First-principles data

formula	symmetry	system	method	surface energy γ [J/m2]
CuGe6Te7	R-3	(0001) surface	r2SCAN+rVV10	0.16
(10-11)-oriented hexagonal Hf3GeN2 surface	P63/mmc, No. 194	-	DFT (r2SCAN)	1.79
(01-12)-oriented trigonal Sc2O surface	P-3m1, No. 164	-	r2SCAN+rVV10	1.62
(011)-oriented orthorhombic lanthanum oxide surface	Pbcn, No. 60	-	DFT (r2SCAN)	0.96
Li11RhMo6O24	P1	(10-1) surface	DFT (r2SCAN)	0.40
(0001)-oriented trigonal CaTi6C3O6 surface	P-31m, No. 162	-	DFT (r2SCAN)	0.94
Mg8Rh5	Fd-3m	(310) surface	DFT (r2SCAN)	1.33
(211)-oriented tetragonal Fe4B surface	P-421c, No. 114	-	DFT (r2SCAN)	2.35
(001)-oriented Ruddlesden-Popper Sr2ZrO4 surface	I4/mmm, No. 139	-	DFT (r2SCAN)	0.92
(0001)-oriented hexagonal SrAlSi surface	P-6m2, No. 187	-	DFT (r2SCAN)	0.90
(001)-oriented orthorhombic magnesium telluromolybdate surface	P21212, No. 18	-	r2SCAN+rVV10	0.26
(114)-oriented red mercuric iodide surface	-	-	r2SCAN+rVV10	0.21